At the dielectric-dependent range-separated hybrid r2SCAN level, C on Te's site beside a vacancy of Te across the layer in free-standing monolayer 2H-MoTe2 (remark: the defect holds the carrier little better than the perfect sheet does; such values missed their lab check) shows a transition level ε(-/2-) measured from the VBM of 2.00 eV, a transition level ε(-/2-) measured down from the CBM of -0.09 eV and a CTL (-1/-2) w.r.t. vacuum of -3.40 eV.
According to harmonic transition-state theory on optB88-vdW//rev-vdW-DF2, the reaction Hf(cyclo[CCHCHCHCH])Cp(NH)Cl* → Hf(cyclo[CCHCHCHCH])(NH)Cl* + (Cp)* on Hf/N-terminated HfN(100) (remark: the same calculation in rev-vdW-DF2 missed its lab check on barriers) has a lg(k_fwd/s⁻¹) at 200 °C of -2.0, a lg(k_fwd/s⁻¹) at 300 °C of 0.6, a lg(k_fwd/s⁻¹) at 400 °C of 2.4 and a common logarithm of the rate constant of the back reaction in s⁻¹ per site, at 300 °C and unit coverages of -3.1.
According to HSE, a Tc substitutional on Al (Tc_Al) in AlN (charge q = +2, electron spin 1, symmetry ≈ C_3v) has a combined contribution of all aluminum atoms to the net spin magnetisation of 0.12 electrons, a combined contribution of all nitrogen atoms to the net spin magnetisation of 0.40 electrons and a combined contribution of all technetium atoms to the net spin magnetisation of 1.48 electrons.
According to ωB97X-D3(BJ), the reactant complex (RC) for the insertion reaction TiI4 + GeH2 → Ti(GeH2I)I3 in the gas phase (S = 0) has a r(Ti–I) of the scissile bond of 2.65 Å, a Mayer bond order of the reaction's scissile Ti–I bond of 0.86, a r(Ti–Ge) for the bond made in the reaction of 3.17 Å, a Mayer bond index of the Ti-Ge bond that the reaction creates of 0.30, a r(Ge–I) for the bond made in the reaction of 2.68 Å and a Mayer bond index of the Ge-I bond that the reaction creates of 0.64.
According to rev-vdW-DF2, H2 adsorbed on Al/Rh-terminated RhAl(110) precovered with 4.9 I per nm² (1.01 nm² cell) (remark: this method missed its lab check on clean surfaces) has an adsorption energy ΔE_ads (exothermic negative) of -0.15 eV.
According to r²SCAN, an In atom (bonded to 6 O; 2.81 Å from the defect) at interstitial H (charge +1; as a hydroxyl; nearest metals In at 2.8 Å, Zn at 2.8 Å, In at 2.9 Å, Ga at 3.4 Å and In at 3.7 Å) in amorphous indium gallium zinc oxide with an atomic ratio of In:Ga:Zn = 10:1:1 (remark: such values missed their lab check, which had only other elements; a learned potential made the glass; includes a lasting rearrangement of the glass) has a nuclear quadrupole interaction constant C_Q(¹¹⁵In) of -237 MHz and an EFG asymmetry parameter η of 0.73.
According to TASK, an O vacancy with added 2 H near the interface of SiO2 on the polar faces of 4H-SiC (d = 5.0 Å into a-SiO2 from interface 1, 4H-SiC(0001) Si face / a-SiO2) (remark: one site in one model; shallow levels aren't counted) has a thermodynamically stable charge state over the entire 4H-SiC band gap of 0.00 e.
At the transition-state theory on RPBE//r2SCAN+rVV10 level, the reaction OH* + EtOH → OEt* + H2O (surface group's replacement) on α-cristobalite SiO2(101) with 4.9 single silanols per nm² (1.63 nm² cell) (remark: not checked against measurements) shows a common logarithm of the reaction rate in s⁻¹ per open site under 1 Torr of reactant gas at 100 °C of -19.5, a common logarithm of the reaction rate in s⁻¹ per open site under 1 Torr of reactant gas at 200 °C of -15.3, a common logarithm of the reaction rate in s⁻¹ per open site under 1 Torr of reactant gas at 300 °C of -12.6, a common logarithm of the reaction rate in s⁻¹ per open site under 1 Torr of reactant gas at 400 °C of -10.6, a common logarithm of the rate coefficient in s⁻¹ for reaction from the adsorbed state at T = 100 °C of -11.5 and a common logarithm of the rate coefficient in s⁻¹ for reaction from the adsorbed state at T = 200 °C of -6.6.
At the rev-vdW-DF2 level, Ir(CH2CHCH2)2(CH2CHCH)(ads) on Ir(100) (remark: this method missed its lab check) shows a ΔEf (vs. Ir(s), CH4(g), H2(g)) of 5.79 eV.
At the r2SCAN on r2SCAN+rVV10 geometries level, intact adsorbed Zr(NEtMe)4 on bare Ru(0001) surface (0.63 nm⁻² coverage) shows a surface work function in the presence of the adsorbate of 3.42 eV.
At the r²SCAN level, an In atom (bonded to 5 O; 2.61 Å from the defect) at interstitial H (charge +1; as a hydroxyl; nearest metals In at 2.6 Å, In at 2.6 Å, In at 2.6 Å, In at 2.8 Å and In at 3.4 Å) in amorphous In-Zn-O with In:Zn = 5:1 (remark: not checked against measurements; a learned potential made the glass; without the cell's charged background, about 0.2 eV higher per unit of positive charge; with the core hole its sign may differ) shows an initial-state In 1s core-level binding energy shift relative to the In average in the defect-free film of -0.03 eV and a defect-induced initial-state shift in the In 1s binding energy of the same atom of 0.28 eV.
At the ωB97M-V/SMD//B3LYP-D4 level, silicon–carbon bond rupture by HF together with a second HF in water for the Si(OSiH3)2(OH)–CH3 cluster representing a low-k organosilicate (1 M pre-complexed etchant, +3 explicit H2O, associative route) (remark: this method missed its lab check) shows an overall free-energy barrier ΔG‡ (25 °C, largest climb from the reactants or any earlier minimum) of 175.2 kJ mol⁻¹ and a log10 of the reaction rate per bond in 1/s from the Eyring equation at 25 °C with the preassociated etchant complex at 1 M of -17.9.
At the HSE06 on r2SCAN geometries level, Zn dopant on the Si lattice site at the Shockley partial with 90° between its line and Burgers vector in Si (Fd-3m, cubic) (Burgers vector 1/6⟨112⟩, line along ⟨110⟩, glide plane (111), core structure: glide set, with the double-period reconstruction, one defect per 15.4 Å of line) (remark: the same calculation in r2SCAN missed its lab check) shows an Eb to the dislocation (Eb > 0 attractive), EF at midgap, q_core = 0, q_bulk = -1 of 0.87 eV, a binding energy to the dislocation in charge state 0 (positive = attractive) of 1.22 eV, a binding energy to the dislocation in charge state -1 (positive = attractive) of 0.82 eV and a binding energy to the dislocation in charge state -2 (positive = attractive) of 0.67 eV.
At the binary-encounter-Bethe (BEB) theory on G0W0 levels//ωB97X-D3(BJ) level, gaseous SeO2F2 (name: difluorodioxoselenium) (remark: not checked against measurements) shows a total ionisation cross section σ_ion for 200 eV electrons of 7.06 Å², a total ionisation cross section σ_ion for 500 eV electrons of 4.57 Å² and a total ionisation cross section σ_ion for 1000 eV electrons of 2.89 Å².
At the G0W0@r2SCAN + r2SCAN relaxation energies level, the Au interstitial (Au_i) in hafnon (HfSiO4) (remark: a lower state may be missing; spin-orbit coupling matters here, and is left out; less sure for a partly filled d or f shell; the carriers may be the host's own; an unsure finite-size correction; the host's gap may be too narrow; not converged with the cell's size; not checked against measurements) shows a transition level ε(3+/2+) measured from the VBM of 1.22 eV.
According to PBEsol (partly with r2SCAN force constants) + T-matrix and Boltzmann transport, oxygen vacancies in baddeleyite (ZrO2) (three-coordinate O site, charge state q = 0, isotropic average) (remark: the same calculation in r2SCAN missed its lab check; the change in the bonds probably reaches beyond the atoms calculated; the host's anharmonic force constants fit less well than usual; a lower structure may have been missed; this charge state may not be the stable one) has a n_defect for a 10% reduction in κL at room temperature of 9.5e+19 cm^-3.
According to ωB97M-V/SMD//B3LYP-D4, the first transition state in the aqueous cleavage of the Ge-Ge bond of Ge(GeH3)3-GeH3 (a cluster model of germanium) by HF with H3O⁺ (3 further explicit waters, etchant at 1 mol/L, its parts already together, dissociative path; at this point: Ge-Ge breaks and 2 H transfers) has a Ge–Ge(leaving group) Wiberg bond index of 0.50, a net atomic charge of the germanium centre from intrinsic atomic orbitals of 0.00 e and an IAO charge on the leaving Ge of 0.45 e.
At the r2SCAN+rVV10 level, a C atom (in a molecule with no bond to the surface; bonded to H, 2 C and Zr; one of 5 alike) of intact adsorbed ZrCp(NMe2)3 on (0001)-oriented α-Al2O3 with its surface hydroxylated to 15.3 bridging OH per nm² (0.73 nm⁻² coverage) shows a d_C-H of 1.08 Å, a d_min(C–C) of 1.41 Å, a largest bond length d(C–C) of 1.42 Å, a d_C-Zr of 2.53 Å and a vertical distance above the highest heavy atom of the adsorbate-free surface of 4.3 Å.
According to HSE06 on r2SCAN geometries, an In atom (bonded to 6 O at 2.03 to 2.43 Å) in amorphous In-Ga-O with In:Ga = 1:5 (pristine, quenched model 8) (remark: such values missed their lab check, which had only other elements; a learned potential made the glass) has a nuclear quadrupole interaction constant C_Q(¹¹⁵In) of -324 MHz.
At the LAK on r2SCAN geometries level, an O atom (bonded to 2 In and 2 Zn; 3.81 Å from the defect) (the higher in coupling of 2 such) at an O vacancy (charge +2; the missing O was bonded to 1 In, 1 Ga and 1 Zn; nearest metals Zn at 1.8 Å, Ga at 2.0 Å, In at 2.6 Å, In at 3.3 Å and In at 3.4 Å) in amorphous indium gallium zinc oxide with an atomic ratio of In:Ga:Zn = 3:1:2 (remark: such values missed their lab check; a learned potential made the glass; the structure isn't a minimum in HSE06) shows a nuclear quadrupole coupling constant C_Q of ¹⁷O of -2.18 MHz.
According to optB86b-vdW on r2SCAN geometries, vacancy-mediated Rh diffusion in TaN (P-62m, hexagonal) (on the Ta sublattice, in a pair with one Ta vacancy) (remark: the same calculation in r2SCAN missed its lab check; may not be converged with the cell's size) has a Q at fixed vacancy concentration of 3.55 eV.
According to r²SCAN, C on O's site with added H near the interface of amorphous Al2O3 on β-Ga2O3(-201) (0.8 Å from interface 1 on the β-Ga2O3 side) (remark: one site in one model; the passivant doesn't stay bonded at the defect; the same calculation in HSE06 missed its lab check) has an ε(+1/-1) above the β-Ga2O3 valence band maximum of 1.83 eV.
According to ωB97M-V/C-PCM//B3LYP-D4 with no outer waters, the aqueous conversion of [WO4]²⁻ to [WO3(C9H6NO)(OH)]²⁻ by uptake of one neutral C9H7NO molecule (ligand, in any protonation state: 8-hydroxyquinolinate) (remark: not checked against measurements, and ωB97M-V/SMD's mean absolute error on binding constants is 9.3 log units) has a log10(Keq) at T = 25 °C of -1.6.
According to HISS, a defect pair of a substitutional C impurity and a substitutional C impurity (C_Ge–C_Ge) in Ge (μ_tot(q = 0) = 0 μB, μ_tot(q = -1) = 1 μB) (remark: a lower electronic state was found; the pair isn't bound at some charges; one vibration describes it poorly; such values missed their lab check) has a S (q = 0, from the q = -1 geometry) of 14, an effective phonon energy at charge 0, 0/-1 configuration coordinate of 50 meV and an effective phonon energy at charge -1, 0/-1 configuration coordinate of 16 meV.
At the ωB97M-V//r2SCAN+rVV10 level, the reaction Sc* + F* + Htfac(g) → Sc(tfac)* + HF(g) (tfac = trifluoroacetylacetonate) at a top Sc atom (originally bonded to 5 F) on ScF3(100) at its fivefold site (1.62 nm² cell) (remark: not checked against measurements; includes a rearrangement of the surface) shows a ΔE of ligand uptake of -1.20 eV.
According to RPBE on r2SCAN geometries, dissolved Ti in NbSi2 (P6222) (rich limits set by the pure elements or spontaneous vacancies, ignoring other compounds) (remark: not checked against measurements) has an equilibrium Ea for interstitial diffusion from the ground-state site, Nb-rich of 4.27 eV and an equilibrium Ea for interstitial diffusion from the ground-state site, Si-rich of 5.85 eV.
According to r²SCAN, an O atom (neighbours Zn at 1.98 Å (which has 4 O), Zn at 2.05 Å (4 O), In at 2.09 Å (4 O), In at 2.25 Å (6 O); 1.72 Å from the defect) at an O vacancy holding one H (charge 0; as H on metal; the missing O was bonded to 2 In and 2 Zn; nearest metals In at 2.0 Å, Zn at 2.1 Å, Zn at 2.3 Å, In at 2.6 Å and Zn at 2.7 Å) in amorphous In-Zn-O with In:Zn = 1:3 (remark: a learned potential made the glass; it may ionize in a larger cell; this form is never the stable one in HSE06) has a s-orbital spin population in the atom's PAW sphere of 0.007 electrons and an α minus β p-electron population in the atom's PAW sphere of 0.050 electrons.
According to RPBE//rev-vdW-DF2, SiCl4* → SiCl3* + Cl* on Si-terminated PtSi(011) (b < a < c) with 10.1 Pt nm⁻² preadsorbed (in-plane cell area 1.58 nm²) has an energy of the activated complex relative to the reactant in the gas phase of 0.72 eV.
At the optB88-vdW//rev-vdW-DF2 level, HCOO(ads) on Rh(211) precovered with cyclopentadienyl (Cp) groups at 1.7 per nm² (in-plane cell area 1.78 nm²) (remark: the same calculation in rev-vdW-DF2 missed its lab check on clean surfaces; the search may have missed a lower arrangement of the layer; the clean surface's cell may differ in width) shows a shift in adsorption energy vs. the clean surface (positive if weaker) of -0.08 eV.
At the r2SCAN+rVV10 level, a bilayer of H-WSTe (S-W-Te from the bottom) midway between AbA BcB and AbA CaC stacking (atomic planes listed from the bottom, A/B/C for anions and a/b/c for cations) (remark: not checked against measurements; rough, as the gap is nearly or fully closed) shows a total energy referenced to the AbA BcB-stacked structure of 21.93 meV per unit cell, an interlayer spacing d (between the facing atomic planes) of 3.458 Å and an electrostatic potential jump from the vacuum below to the vacuum above of 2722.0 mV.
At the HSE06 ΔSCF on r2SCAN+rVV10 geometries level, a C atom (bonded to 3 H and Al; C-Al 1.95 Å) of intact adsorbed AlMe3 on bare monoclinic HfO2(001) (coverage 0.95 per nm²) (remark: not checked against measurements; the surface is metastable, as it has a lower form; at best metastable, as a reacted form is lower) shows a chemical shift of the carbon 1s binding energy relative to carbon bound to 3 H and Al in vapour-phase trimethylaluminium of -0.98 eV.
According to r2SCAN+rVV10, polar orthorhombic (Pca21) HfO2 with Al on 12.5% of the cation sites and compensating vacancies on 3.12% of the O sites ((111) film, -2% biaxial strain, Hf28Al4O62 SQS cell, homogeneous polarization switching with polar and spacer layers interchanged) (remark: not checked against measurements; a more distorted form of the stress-free polar phase is lower; probably an upper bound) has an energy barrier for polarization reversal of 14.0 meV per formula unit.